DFT results

Crystal	Case	Functional	Remark	ΔE_FS vs. DB⁰ + H2S(g) [eV]
Si dangling bond with mixed back-bonding (two O, one Si) near SiO2-covered Si(110)	1.4 Å into the amorphous SiO2 from interface 1, total charge 0, reaction: among the atoms of Si• + H2S, a step that breaks S-H and forms Si-H	r2SCAN+rVV10	one path at one site in one model; the products have a lower arrangement; not checked against measurements	0.06